{"formula": "amorphous SiOCN with 11 at.% H (Si40O40N18C10H14 model)", "case": "reaction Si-O + CH3OH → Si-OCH3 + H-O of one molecule with one Si-O bond, for one representative 1.6 Å Si–O bond, attacked Si coordinated by 3 O and 1 C, leaving O by 2 Si, Si–O–Si angle 120°", "xc": "transition-state theory on r²SCAN+rVV10", "remark": "not checked against measurements; the glass is a bond-switching model; rough, as the saddle's unstable mode wasn't resolved; the attacked bond doesn't fully break; a higher saddle may lie on the way; no tunnelling or back reaction", "log10 of the pre-exponential factor in s⁻¹ at 900 °C, including the zero-point contribution": 10.7}